Relaxed structures from a DFT study of these cases:
- HfCl4 adsorbed on a full inhibitor layer of CF3C2H4SH (bound by CF3C2H4SH + OH* → C3H4SF3* + H2O; 3.3 per nm²) on amorphous HfO2 with 6.7 OH per nm²
- the reaction O-H* + HfCl4 → O-HfCl3* + HCl at a full inhibitor layer of CF3C2H4SH (bound by CF3C2H4SH + OH* → C3H4SF3* + H2O; 3.3 per nm²) on amorphous HfO2 with 6.7 OH per nm²
- the reaction HfCl4 → HfCl3* + Cl* at a full inhibitor layer of CF3C2H4SH (bound by CF3C2H4SH + OH* → C3H4SF3* + H2O; 3.3 per nm²) on amorphous HfO2 with 6.7 OH per nm²
- the reaction [C3H4F3S]* + HfCl4 → Cl* + [C3H4F3S]HfCl3 at a full inhibitor layer of CF3C2H4SH (bound by CF3C2H4SH + OH* → C3H4SF3* + H2O; 3.3 per nm²) on amorphous HfO2 with 6.7 OH per nm²
- HfCl4 adsorbed on a full inhibitor layer of CF3C2H4SH (bound by CF3C2H4SH + OH* → C3H4SF3* + H2O; 3.3 per nm²), less one molecule per cell, on amorphous HfO2 with 6.7 OH per nm²
- the reaction O-H* + HfCl4 → O-HfCl3* + HCl at a full inhibitor layer of CF3C2H4SH (bound by CF3C2H4SH + OH* → C3H4SF3* + H2O; 3.3 per nm²), less one molecule per cell, on amorphous HfO2 with 6.7 OH per nm²
- the reaction [C3H4F3S]* + HfCl4 → Cl* + [C3H4F3S]HfCl3 at a full inhibitor layer of CF3C2H4SH (bound by CF3C2H4SH + OH* → C3H4SF3* + H2O; 3.3 per nm²), less one molecule per cell, on amorphous HfO2 with 6.7 OH per nm²

They can include metastable forms and reference structures, such as a clean host or a free molecule. Learned potentials proposed many of the starting structures, and made any amorphous part.

A slab (C9Cl4F9H23Hf29O60S3), relaxed in r2SCAN+rVV10 with the first 49 atoms held:
137
Lattice="11.0452 0 0 -0.3012 10.8186 0 0 0 30" pbc="T T F"
H 3.936 6.808 6
O 4.147 7.473 6.655
H 0.503 1.544 7.021
H 2.618 3.776 7.005
O 1.034 0.885 7.479
O 1.971 3.436 7.627
H 6.892 8.544 7.691
O 1.544 9.102 7.87
O 9.528 8.735 8.066
Hf 3.057 7.979 8.209
H 4.377 10.627 8.22
O 2.018 6.307 8.3
O 4.565 9.685 8.312
O 6.901 8.257 8.61
Hf -0.088 9.996 8.559
O 10.165 4.413 8.75
Hf 2.333 1.742 8.914
O 4.261 1.958 8.916
Hf 1.026 4.792 8.981
H 6.879 6.044 8.958
O 9.872 0.572 9.287
O 6.962 5.309 9.578
O 7.571 2.533 9.751
Hf 8.725 8.243 9.782
O 1.72 0.124 9.932
Hf 5.617 9.168 10.042
O 1.548 3.061 10.13
Hf 8.717 4.309 10.109
O 3.958 7.954 10.117
Hf 5.618 2.347 10.356
O 9.403 6.454 10.389
O 10.53 9.066 10.431
O 5.564 0.263 10.567
Hf 8.797 1.012 10.78
O 7.66 9.826 10.836
O 0.983 5.385 10.872
O 5.046 4.194 10.951
O 6.887 7.56 10.973
O 9.74 2.813 11.216
Hf 6.206 5.764 11.69
O 1.466 8.172 11.661
Hf 0.733 10.249 11.7
Hf -0.152 6.857 11.828
Hf 0.517 3.438 11.92
O 7.726 4.499 11.956
O 4.279 2.079 12.061
O 6.846 1.814 12.203
Hf 3.387 7.977 12.179
O 5.192 9.052 12.168
O 9.978 0.19 12.25
O 1.019 1.499 12.358
O 4.172 6.148 12.358
O 10.27 5.035 12.589
O 2.805 10.183 12.592
Hf 5.131 0.313 12.683
Hf 7.369 8.71 12.743
Hf 4.029 3.961 12.799
O 9.388 8.118 12.797
O 2.048 4.163 13.197
O 6.798 6.87 13.41
O 6.658 10.448 13.548
Hf 7.378 3.182 13.597
O 5.774 4.391 13.604
O 0.426 9.898 13.709
O 0.387 6.847 13.898
Hf 10.769 1.072 13.984
O -0.024 3.145 14.191
O 8.832 1.787 14.28
O 3.042 8.07 14.267
O 4.407 0.169 14.648
O 3.781 2.804 14.561
Hf 10.267 5.123 14.567
Hf 10.13 8.601 14.741
Hf 2.218 10.073 14.738
O 8.273 4.737 14.801
O 7.888 8.698 14.922
O 6.452 1.932 15.042
O 1.545 1.171 15.078
Hf 1.908 3.318 15.122
Hf 7.892 0.238 15.163
Hf 7.49 6.645 15.281
H 4.911 7.562 15.296
O 9.575 10.527 15.331
Hf 1.897 6.805 15.396
O 3.314 5.232 15.556
O 9.509 6.82 15.593
O 0.808 5.014 15.818
O 0.908 8.591 15.813
O 5.488 7.091 15.923
Hf 4.646 1.717 15.999
O 5.248 3.637 16.846
H 6.21 3.633 16.824
O 2.818 2.648 16.985
F 10.255 2.726 16.977
H 8.003 3.688 17.048
Hf 4.487 5.62 17.101
O 2.9 7.091 17.177
S 3.09 10.408 17.224
S 6.748 0.592 17.39
H 2.257 1.99 17.412
H 1.113 0.33 17.521
H 2.991 7.93 17.649
H 9.962 5.234 17.673
S 7.143 5.847 17.737
C 8.033 4.27 17.974
H 3.094 3.719 18.165
H 0.987 8.678 18.159
C 1.574 10.755 18.203
C 10.276 3.238 18.255
C 9.49 4.513 18.345
H 5.436 9.508 18.445
F 9.824 9.978 18.39
F 0.526 3.422 18.55
H 7.206 9.419 18.481
O 3.393 4.574 18.588
C 6.348 10.073 18.634
H 7.519 3.713 18.759
C 1.047 9.494 18.88
H 2.123 0.685 18.961
F 9.808 2.271 19.049
H 9.587 4.899 19.362
C 10.693 9.687 19.4
Cl 4.625 6.962 19.513
F 5.212 1.643 19.73
H 1.682 9.191 19.715
F 10.226 8.575 19.992
C 6.375 10.605 20.06
H 7.531 0.448 20.221
F 10.597 10.69 20.288
F 4.024 10.584 20.356
C 5.432 0.53 20.476
Hf 3.353 4.996 20.57
H 6.47 9.76 20.748
Cl 2.373 2.89 20.958
Cl 1.614 6.377 21.272
F 5.508 0.926 21.752
Cl 5.165 4.71 22.005

A slab (C9Cl4F9H23Hf29O60S3), relaxed in r2SCAN+rVV10 with the first 49 atoms held:
137
Lattice="11.0452 0 0 -0.3012 10.8186 0 0 0 30" pbc="T T F"
H 3.936 6.808 6
O 4.147 7.473 6.655
H 0.503 1.544 7.021
H 2.618 3.776 7.005
O 1.034 0.885 7.479
O 1.971 3.436 7.627
H 6.892 8.544 7.691
O 1.544 9.102 7.87
O 9.528 8.735 8.066
Hf 3.057 7.979 8.209
H 4.377 10.627 8.22
O 2.018 6.307 8.3
O 4.565 9.685 8.312
O 6.901 8.257 8.61
Hf -0.088 9.996 8.559
O 10.165 4.413 8.75
Hf 2.333 1.742 8.914
O 4.261 1.958 8.916
Hf 1.026 4.792 8.981
H 6.879 6.044 8.958
O 9.872 0.572 9.287
O 6.962 5.309 9.578
O 7.571 2.533 9.751
Hf 8.725 8.243 9.782
O 1.72 0.124 9.932
Hf 5.617 9.168 10.042
O 1.548 3.061 10.13
Hf 8.717 4.309 10.109
O 3.958 7.954 10.117
Hf 5.618 2.347 10.356
O 9.403 6.454 10.389
O 10.53 9.066 10.431
O 5.564 0.263 10.567
Hf 8.797 1.012 10.78
O 7.66 9.826 10.836
O 0.983 5.385 10.872
O 5.046 4.194 10.951
O 6.887 7.56 10.973
O 9.74 2.813 11.216
Hf 6.206 5.764 11.69
O 1.466 8.172 11.661
Hf 0.733 10.249 11.7
Hf -0.152 6.857 11.828
Hf 0.517 3.438 11.92
O 7.726 4.499 11.956
O 4.279 2.079 12.061
O 6.846 1.814 12.203
Hf 3.387 7.977 12.179
O 5.192 9.052 12.168
O 9.968 0.184 12.253
O 1.01 1.492 12.35
O 4.176 6.15 12.36
O 10.276 5.036 12.6
O 2.803 10.184 12.595
Hf 5.141 0.318 12.686
Hf 7.378 8.709 12.74
Hf 4.03 3.963 12.802
O 9.395 8.115 12.802
O 2.052 4.125 13.179
O 6.82 6.868 13.399
O 6.662 10.44 13.549
Hf 7.374 3.185 13.607
O 5.774 4.4 13.621
O 0.421 9.886 13.707
O 0.399 6.843 13.9
Hf 10.764 1.069 13.978
O -0.02 3.14 14.204
O 8.832 1.797 14.277
O 3.045 8.065 14.265
O 3.809 2.803 14.574
Hf 10.278 5.112 14.58
O 4.406 0.16 14.653
Hf 10.125 8.606 14.746
Hf 2.217 10.082 14.731
O 8.281 4.742 14.806
O 7.896 8.69 14.923
O 6.441 1.907 15.014
O 1.549 1.155 15.052
Hf 1.914 3.298 15.128
H 4.878 7.453 15.11
Hf 7.881 0.257 15.16
Hf 7.51 6.643 15.273
O 9.569 10.532 15.324
O 3.314 5.225 15.414
Hf 1.884 6.823 15.394
O 9.528 6.818 15.601
O 0.835 5.021 15.822
O 5.458 7.044 15.781
O 0.917 8.591 15.821
Hf 4.649 1.705 16.003
O 2.84 2.694 16.932
F 10.078 2.892 16.939
O 5.299 3.605 16.932
Hf 4.532 5.526 16.897
O 3.009 7.09 17.167
S 3.065 10.409 17.231
H 7.796 3.809 17.253
H 1.067 0.272 17.448
S 6.74 0.507 17.415
H 3.165 7.997 17.486
H 2.309 2.243 17.596
H 9.876 5.389 17.64
H 5.652 9.077 17.732
S 7.049 6.023 17.768
H 5.516 3.376 17.862
C 7.951 4.466 18.11
C 10.18 3.388 18.221
H 1.06 8.618 18.187
F 9.808 9.762 18.214
C 1.514 10.733 18.16
C 6.267 9.749 18.331
F 0.455 3.517 18.449
C 9.439 4.69 18.358
H 7.265 9.321 18.435
O 3.695 5.188 18.807
H 3.038 5.909 18.845
H 2.015 0.692 18.901
C 1.022 9.471 18.864
F 9.721 2.43 19.027
H 7.486 4.012 18.984
C 10.629 9.598 19.29
H 9.634 5.084 19.357
F 4.454 7.935 19.613
H 4.705 10.56 19.588
C 5.632 9.994 19.691
H 1.619 9.244 19.751
Cl 5.174 2.8 19.888
F 10.202 8.498 19.93
F 10.414 10.649 20.097
H 6.298 10.559 20.346
C 5.29 8.702 20.383
F 6.368 7.946 20.636
Hf 3.356 4.249 20.655
Cl 1.537 5.828 20.657
Cl 2.007 2.394 21.115
F 4.653 8.909 21.54
Cl 4.477 5.071 22.493

A slab (C9Cl4F9H23Hf29O60S3), relaxed in r2SCAN+rVV10 with the first 49 atoms held:
137
Lattice="11.0452 0 0 -0.3012 10.8186 0 0 0 30" pbc="T T F"
H 3.936 6.808 6
O 4.147 7.473 6.655
H 0.503 1.544 7.021
H 2.618 3.776 7.005
O 1.034 0.885 7.479
O 1.971 3.436 7.627
H 6.892 8.544 7.691
O 1.544 9.102 7.87
O 9.528 8.735 8.066
Hf 3.057 7.979 8.209
H 4.377 10.627 8.22
O 2.018 6.307 8.3
O 4.565 9.685 8.312
O 6.901 8.257 8.61
Hf -0.088 9.996 8.559
O 10.165 4.413 8.75
Hf 2.333 1.742 8.914
O 4.261 1.958 8.916
Hf 1.026 4.792 8.981
H 6.879 6.044 8.958
O 9.872 0.572 9.287
O 6.962 5.309 9.578
O 7.571 2.533 9.751
Hf 8.725 8.243 9.782
O 1.72 0.124 9.932
Hf 5.617 9.168 10.042
O 1.548 3.061 10.13
Hf 8.717 4.309 10.109
O 3.958 7.954 10.117
Hf 5.618 2.347 10.356
O 9.403 6.454 10.389
O 10.53 9.066 10.431
O 5.564 0.263 10.567
Hf 8.797 1.012 10.78
O 7.66 9.826 10.836
O 0.983 5.385 10.872
O 5.046 4.194 10.951
O 6.887 7.56 10.973
O 9.74 2.813 11.216
Hf 6.206 5.764 11.69
O 1.466 8.172 11.661
Hf 0.733 10.249 11.7
Hf -0.152 6.857 11.828
Hf 0.517 3.438 11.92
O 7.726 4.499 11.956
O 4.279 2.079 12.061
O 6.846 1.814 12.203
Hf 3.387 7.977 12.179
O 5.192 9.052 12.168
O 9.976 0.191 12.253
O 1.017 1.5 12.36
O 4.172 6.148 12.356
O 10.27 5.033 12.589
O 2.802 10.184 12.593
Hf 5.134 0.315 12.684
Hf 7.37 8.708 12.743
Hf 4.027 3.961 12.8
O 9.387 8.117 12.796
O 2.047 4.163 13.198
O 6.801 6.868 13.411
O 6.659 10.446 13.547
Hf 7.376 3.18 13.599
O 5.773 4.387 13.606
O 0.424 9.896 13.708
O 0.386 6.847 13.897
Hf 10.77 1.073 13.987
O -0.023 3.145 14.198
O 8.833 1.787 14.286
O 3.043 8.072 14.267
O 4.406 0.169 14.645
O 3.777 2.803 14.561
Hf 10.268 5.123 14.567
Hf 10.128 8.602 14.739
Hf 2.218 10.076 14.737
O 8.276 4.736 14.799
O 7.889 8.697 14.922
O 6.448 1.926 15.034
O 1.546 1.167 15.078
Hf 1.907 3.32 15.127
Hf 7.892 0.236 15.163
Hf 7.492 6.642 15.283
H 4.914 7.562 15.302
O 9.576 10.525 15.335
Hf 1.894 6.808 15.395
O 3.317 5.231 15.552
O 9.51 6.821 15.592
O 0.811 5.019 15.818
O 0.907 8.591 15.813
O 5.491 7.087 15.927
Hf 4.643 1.717 15.996
O 5.249 3.632 16.841
H 6.211 3.623 16.85
O 2.818 2.654 16.986
F 10.34 2.731 17.005
H 8.043 3.687 17.019
Hf 4.488 5.614 17.093
O 2.894 7.082 17.18
S 3.099 10.411 17.222
S 6.757 0.595 17.387
H 2.257 1.999 17.415
H 1.138 0.37 17.542
H 9.981 5.236 17.669
S 7.155 5.827 17.736
H 2.983 7.915 17.662
C 8.06 4.255 17.956
H 0.925 8.724 18.128
H 3.111 3.734 18.213
C 1.596 10.772 18.214
C 10.317 3.252 18.28
C 9.51 4.516 18.343
H 7.218 9.419 18.472
H 5.448 9.52 18.455
F 9.826 10.104 18.514
F 0.555 3.457 18.609
O 3.42 4.59 18.614
C 6.365 10.079 18.634
H 7.549 3.68 18.731
C 1.048 9.511 18.874
H 2.164 0.686 18.981
F 9.842 2.282 19.066
H 9.587 4.913 19.358
Cl 4.652 7.001 19.484
C 10.731 9.748 19.468
H 1.709 9.158 19.669
F 5.291 1.687 19.754
F 10.246 8.639 20.054
C 6.412 10.611 20.059
H 7.583 0.435 20.216
F 4.06 10.639 20.35
F 10.724 10.727 20.386
C 5.485 0.558 20.484
Hf 3.426 5.038 20.594
H 6.494 9.762 20.745
Cl 2.433 2.948 21.024
Cl 1.724 6.439 21.352
F 5.566 0.933 21.765
Cl 5.287 4.747 21.963

A slab (C9F9H23Hf28O60S3), relaxed in r2SCAN+rVV10 with the first 49 atoms held:
132
Lattice="11.0452 0 0 -0.3012 10.8186 0 0 0 30" pbc="T T F"
H 3.936 6.808 6
O 4.147 7.473 6.655
H 0.503 1.544 7.021
H 2.618 3.776 7.005
O 1.034 0.885 7.479
O 1.971 3.436 7.627
H 6.892 8.544 7.691
O 1.544 9.102 7.87
O 9.528 8.735 8.066
Hf 3.057 7.979 8.209
H 4.377 10.627 8.22
O 2.018 6.307 8.3
O 4.565 9.685 8.312
O 6.901 8.257 8.61
Hf -0.088 9.996 8.559
O 10.165 4.413 8.75
Hf 2.333 1.742 8.914
O 4.261 1.958 8.916
Hf 1.026 4.792 8.981
H 6.879 6.044 8.958
O 9.872 0.572 9.287
O 6.962 5.309 9.578
O 7.571 2.533 9.751
Hf 8.725 8.243 9.782
O 1.72 0.124 9.932
Hf 5.617 9.168 10.042
O 1.548 3.061 10.13
Hf 8.717 4.309 10.109
O 3.958 7.954 10.117
Hf 5.618 2.347 10.356
O 9.403 6.454 10.389
O 10.53 9.066 10.431
O 5.564 0.263 10.567
Hf 8.797 1.012 10.78
O 7.66 9.826 10.836
O 0.983 5.385 10.872
O 5.046 4.194 10.951
O 6.887 7.56 10.973
O 9.74 2.813 11.216
Hf 6.206 5.764 11.69
O 1.466 8.172 11.661
Hf 0.733 10.249 11.7
Hf -0.152 6.857 11.828
Hf 0.517 3.438 11.92
O 7.726 4.499 11.956
O 4.279 2.079 12.061
O 6.846 1.814 12.203
Hf 3.387 7.977 12.179
O 5.192 9.052 12.168
O 9.97 0.189 12.257
O 1.008 1.498 12.356
O 4.178 6.151 12.357
O 10.275 5.033 12.605
O 2.802 10.188 12.59
Hf 5.131 0.317 12.681
Hf 7.375 8.713 12.739
Hf 4.022 3.963 12.804
O 9.393 8.117 12.798
O 2.038 4.135 13.185
O 6.816 6.868 13.402
O 6.662 10.449 13.543
Hf 7.384 3.184 13.592
O 5.775 4.386 13.616
O 0.426 9.892 13.708
O 0.395 6.848 13.904
Hf 10.777 1.073 13.99
O -0.024 3.143 14.244
O 8.839 1.797 14.278
O 3.043 8.073 14.263
O 3.781 2.762 14.526
O 4.422 0.149 14.647
Hf 10.279 5.12 14.586
Hf 10.13 8.606 14.741
Hf 2.224 10.083 14.733
O 8.275 4.738 14.825
O 7.892 8.699 14.92
O 6.466 1.928 15.05
O 1.572 1.16 15.058
Hf 1.926 3.315 15.148
Hf 7.883 0.259 15.156
H 4.896 7.527 15.216
Hf 7.496 6.658 15.274
O 9.573 10.532 15.331
O 3.305 5.213 15.409
Hf 1.898 6.819 15.404
O 9.517 6.826 15.605
O 0.825 5.037 15.84
O 0.912 8.594 15.824
O 5.478 7.08 15.856
Hf 4.617 1.711 15.993
H 6.304 3.576 16.561
O 5.368 3.585 16.789
O 2.879 2.685 16.938
Hf 4.507 5.5 16.939
H 8.051 3.819 17.197
O 3.008 7.093 17.165
S 3.072 10.432 17.23
F 10.373 2.937 17.256
H 1.132 0.45 17.42
S 6.749 0.485 17.422
H 3.149 8 17.486
H 3.012 3.292 17.698
H 9.922 5.473 17.736
H 5.672 9.04 17.67
S 7.065 5.954 17.759
C 1.841 0.04 18.14
C 8.041 4.444 18.093
H 0.874 8.812 18.105
C 6.292 9.696 18.281
H 7.29 9.264 18.366
F 9.762 10.225 18.447
C 10.34 3.546 18.48
C 9.481 4.783 18.46
O 3.607 4.778 18.551
F 0.571 3.825 18.801
C 0.977 9.622 18.828
H 2.087 0.823 18.857
H 7.546 3.895 18.893
H 2.967 5.247 19.089
F 9.899 2.623 19.346
H 9.541 5.25 19.445
C 10.654 9.865 19.401
F 4.57 7.796 19.596
H 1.622 9.288 19.643
H 4.72 10.428 19.561
C 5.67 9.899 19.654
F 10.16 8.751 19.985
F 10.943 0.018 20.332
C 5.385 8.593 20.343
H 6.328 10.48 20.303
F 6.496 7.884 20.593
F 4.755 8.782 21.517

A slab (C9F9H23Hf28O60S3), relaxed in r2SCAN+rVV10 with the first 49 atoms held:
132
Lattice="11.0452 0 0 -0.3012 10.8186 0 0 0 30" pbc="T T F"
H 3.936 6.808 6
O 4.147 7.473 6.655
H 0.503 1.544 7.021
H 2.618 3.776 7.005
O 1.034 0.885 7.479
O 1.971 3.436 7.627
H 6.892 8.544 7.691
O 1.544 9.102 7.87
O 9.528 8.735 8.066
Hf 3.057 7.979 8.209
H 4.377 10.627 8.22
O 2.018 6.307 8.3
O 4.565 9.685 8.312
O 6.901 8.257 8.61
Hf -0.088 9.996 8.559
O 10.165 4.413 8.75
Hf 2.333 1.742 8.914
O 4.261 1.958 8.916
Hf 1.026 4.792 8.981
H 6.879 6.044 8.958
O 9.872 0.572 9.287
O 6.962 5.309 9.578
O 7.571 2.533 9.751
Hf 8.725 8.243 9.782
O 1.72 0.124 9.932
Hf 5.617 9.168 10.042
O 1.548 3.061 10.13
Hf 8.717 4.309 10.109
O 3.958 7.954 10.117
Hf 5.618 2.347 10.356
O 9.403 6.454 10.389
O 10.53 9.066 10.431
O 5.564 0.263 10.567
Hf 8.797 1.012 10.78
O 7.66 9.826 10.836
O 0.983 5.385 10.872
O 5.046 4.194 10.951
O 6.887 7.56 10.973
O 9.74 2.813 11.216
Hf 6.206 5.764 11.69
O 1.466 8.172 11.661
Hf 0.733 10.249 11.7
Hf -0.152 6.857 11.828
Hf 0.517 3.438 11.92
O 7.726 4.499 11.956
O 4.279 2.079 12.061
O 6.846 1.814 12.203
Hf 3.387 7.977 12.179
O 5.192 9.052 12.168
O 9.971 0.189 12.257
O 1.009 1.5 12.358
O 4.18 6.152 12.361
O 10.276 5.033 12.608
O 2.802 10.188 12.588
Hf 5.132 0.316 12.68
Hf 7.375 8.714 12.737
Hf 4.022 3.962 12.804
O 9.393 8.117 12.797
O 2.039 4.133 13.186
O 6.82 6.868 13.402
O 6.662 10.448 13.541
Hf 7.383 3.184 13.592
O 5.775 4.388 13.615
O 0.426 9.893 13.709
O 0.394 6.849 13.906
Hf 10.778 1.075 13.991
O -0.023 3.145 14.249
O 8.842 1.8 14.274
O 3.04 8.073 14.264
O 3.782 2.763 14.528
O 4.421 0.154 14.642
Hf 10.278 5.12 14.589
Hf 10.131 8.607 14.739
Hf 2.224 10.088 14.735
O 8.273 4.739 14.831
O 7.894 8.699 14.92
O 6.466 1.928 15.046
O 1.572 1.162 15.061
Hf 1.928 3.316 15.15
Hf 7.887 0.261 15.151
H 4.896 7.526 15.208
Hf 7.495 6.661 15.274
O 9.575 10.532 15.331
O 3.3 5.214 15.406
Hf 1.895 6.825 15.407
O 9.516 6.827 15.609
O 0.824 5.039 15.845
O 5.477 7.076 15.848
O 0.909 8.595 15.827
Hf 4.623 1.71 15.994
H 6.315 3.579 16.566
O 5.378 3.592 16.789
O 2.885 2.685 16.939
Hf 4.505 5.499 16.927
H 8.03 3.844 17.232
O 3.021 7.11 17.165
S 3.102 10.427 17.214
F 10.349 2.95 17.283
S 6.771 0.5 17.408
H 3.166 8.033 17.44
H 1.226 0.558 17.513
H 3.015 3.281 17.706
H 9.912 5.49 17.745
S 7.054 5.985 17.779
H 5.569 9.172 18.027
H 7.337 9.167 17.985
C 8.029 4.474 18.124
H 0.86 8.869 18.066
C 1.923 0.061 18.189
C 6.463 9.727 18.316
C 10.326 3.567 18.502
O 3.599 4.801 18.545
C 9.473 4.809 18.478
F 9.81 10.355 18.451
F 0.56 3.844 18.815
C 0.996 9.644 18.822
H 2.24 0.778 18.946
H 7.534 3.932 18.93
H 2.926 5.261 19.051
F 9.885 2.654 19.379
C 10.682 9.926 19.394
H 9.544 5.283 19.459
H 1.621 9.25 19.626
C 6.541 9.893 19.827
F 10.135 8.812 19.937
F 5.057 0.641 20.039
H 7.29 10.638 20.104
F 4.271 9.357 20.239
H 6.834 8.94 20.277
F 11.001 0.044 20.36
C 5.237 10.279 20.472
F 5.368 10.374 21.808

A slab (C9Cl4F9H23Hf29O60S3), relaxed in r2SCAN+rVV10 with the first 49 atoms held:
137
Lattice="11.0452 0 0 -0.3012 10.8186 0 0 0 30" pbc="T T F"
H 3.936 6.808 6
O 4.147 7.473 6.655
H 0.503 1.544 7.021
H 2.618 3.776 7.005
O 1.034 0.885 7.479
O 1.971 3.436 7.627
H 6.892 8.544 7.691
O 1.544 9.102 7.87
O 9.528 8.735 8.066
Hf 3.057 7.979 8.209
H 4.377 10.627 8.22
O 2.018 6.307 8.3
O 4.565 9.685 8.312
O 6.901 8.257 8.61
Hf -0.088 9.996 8.559
O 10.165 4.413 8.75
Hf 2.333 1.742 8.914
O 4.261 1.958 8.916
Hf 1.026 4.792 8.981
H 6.879 6.044 8.958
O 9.872 0.572 9.287
O 6.962 5.309 9.578
O 7.571 2.533 9.751
Hf 8.725 8.243 9.782
O 1.72 0.124 9.932
Hf 5.617 9.168 10.042
O 1.548 3.061 10.13
Hf 8.717 4.309 10.109
O 3.958 7.954 10.117
Hf 5.618 2.347 10.356
O 9.403 6.454 10.389
O 10.53 9.066 10.431
O 5.564 0.263 10.567
Hf 8.797 1.012 10.78
O 7.66 9.826 10.836
O 0.983 5.385 10.872
O 5.046 4.194 10.951
O 6.887 7.56 10.973
O 9.74 2.813 11.216
Hf 6.206 5.764 11.69
O 1.466 8.172 11.661
Hf 0.733 10.249 11.7
Hf -0.152 6.857 11.828
Hf 0.517 3.438 11.92
O 7.726 4.499 11.956
O 4.279 2.079 12.061
O 6.846 1.814 12.203
Hf 3.387 7.977 12.179
O 5.192 9.052 12.168
O 9.976 0.188 12.252
O 1.015 1.496 12.354
O 4.175 6.15 12.355
O 10.27 5.038 12.598
O 2.804 10.184 12.595
Hf 5.136 0.317 12.683
Hf 7.373 8.711 12.739
Hf 4.027 3.962 12.803
O 9.393 8.116 12.803
O 2.045 4.144 13.184
O 6.803 6.871 13.408
O 6.666 10.448 13.537
Hf 7.385 3.182 13.589
O 5.776 4.388 13.611
O 0.428 9.893 13.71
O 0.397 6.843 13.905
Hf 10.776 1.076 13.985
O -0.021 3.149 14.204
O 8.841 1.796 14.276
O 3.045 8.067 14.278
O 3.782 2.779 14.543
O 4.418 0.15 14.649
Hf 10.265 5.119 14.579
Hf 10.131 8.608 14.744
Hf 2.221 10.082 14.738
O 8.265 4.744 14.816
O 7.886 8.702 14.925
O 6.462 1.909 15.017
O 1.557 1.171 15.068
Hf 1.917 3.325 15.129
Hf 7.886 0.252 15.154
H 4.864 7.467 15.219
Hf 7.492 6.661 15.282
O 9.575 10.531 15.327
O 3.286 5.226 15.433
Hf 1.888 6.809 15.401
O 9.513 6.826 15.596
O 0.804 5.026 15.836
O 0.914 8.594 15.824
O 5.451 7.05 15.876
Hf 4.643 1.707 15.988
H 6.358 3.577 16.605
O 5.406 3.588 16.744
O 2.948 2.802 16.931
F 10.119 2.837 16.93
Hf 4.533 5.465 16.962
H 7.988 3.828 17.077
S 3.056 10.453 17.237
O 2.919 7.026 17.255
H 1.092 0.422 17.417
S 6.743 0.525 17.405
H 3.103 7.933 17.557
H 9.944 5.354 17.709
H 2.512 2.556 17.752
S 7.091 5.954 17.756
H 5.636 9.113 17.783
C 8.01 4.396 18.011
C 1.809 0.027 18.14
H 0.885 8.783 18.118
C 10.225 3.325 18.214
F 0.498 3.463 18.433
C 9.473 4.619 18.367
C 6.262 9.795 18.359
F 9.747 10.151 18.364
H 7.254 9.357 18.477
H 7.494 3.83 18.785
O 4.051 5.065 18.831
H 2.087 6.47 18.814
C 0.958 9.605 18.832
H 2.033 0.796 18.881
F 9.776 2.36 19.017
H 9.596 4.965 19.395
C 10.614 9.832 19.363
H 4.729 10.694 19.59
F 4.355 8.099 19.682
H 1.59 9.298 19.668
C 5.633 10.095 19.711
Cl 1.476 6.181 19.944
F 10.122 8.73 19.956
F 10.859 0.013 20.258
C 5.236 8.833 20.426
H 6.319 10.648 20.355
Hf 3.916 4.379 20.579
Cl 5.872 3.104 20.726
F 6.283 8.029 20.673
Cl 2.297 2.688 20.773
F 4.631 9.096 21.59
Cl 4.1 5.884 22.344
